DFT results

| formula | space group | case | method | remark | isotropic component of the aluminum-27 hyperfine interaction [MHz] | ²⁷Al anisotropic hyperfine constant b (A∥ = a + 2b) [MHz] |
|---|---|---|---|---|---|---|
| corundum (Al2O3) | - | substitutional zirconium impurity at the aluminum site, charge -1, spin 1, about C3 symmetry, nucleus: Al with 6 O at 1.82 to 2.01 Å, 3.45 Å from the atom with the most spin, mean of 3 alike | DD-PBE0 on HSE06 geometries | the isotropic part lacks core polarization | 8.88 | 0.65 |
| wurtzite AlN | P63mc | As on Al's site, charge -3, spin 1/2, about C1 symmetry, nucleus: Al with 4 N at 1.86 to 1.90 Å, 4.8 Å from the atom with the most spin | r2SCAN on HSE06 geometries | this charge is never the stable one; the isotropic part lacks core polarization | 18.3 | 1.52 |